First-principles data

formula & space group & case & method & remark & result \\
\hline
Cr & Im-3m & Mo substituting for Cr, 1 in 32 & DFT-PBE & doubtful & lattice parameter a 2.858 Å; mean dopant–neighbour distance over the 8 closest atoms 2.516 Å; volume change per atom 1.324 % \\
YGaAl$_{2}$O$_{6}$ & R3 & - & MACE-MPA-0 (machine-learned potential) & - & bulk modulus K 173 GPa \\
Ti$_{3}$Mo$_{3}$Al$_{2}$C$_{4}$ & P3m1 & - & DFT-r2SCAN & doubtful: it includes the strain energy of another functional's geometry & formation energy from the elements -0.51 eV per atom \\
Hf3Rh3SiGe2 & P-6 & - & PET-MAD-S 1.6 (machine-learned potential) & - & Θ$_{D}$ (elastic) 349.4 K \\